{"formula": "wurtsalt ZnZrN2", "xc": "hybrid DFT (HSE06)", "calculated E_g (direct) [eV]": 3.94, "calculated energy gap including spin-orbit interaction [eV]": 3.19}
{"formula": "trigonal PbAs2O6", "sg": "P-31m, no. 162", "xc": "hybrid DFT (HSE06)", "calculated E_g (direct) [eV]": 4.21, "calculated energy gap including spin-orbit interaction [eV]": 3.64}
{"formula": "rhombohedral Rb2Y3BO4N2", "sg": "R-3m, no. 166", "xc": "DFT (r2SCAN)", "calculated E_g (direct) [eV]": 3.58}
{"formula": "tetragonal KSr2Hf2TiON5", "sg": "P4/nmm, no. 129", "xc": "hybrid DFT (HSE06)", "calculated E_g (direct) [eV]": 2.10}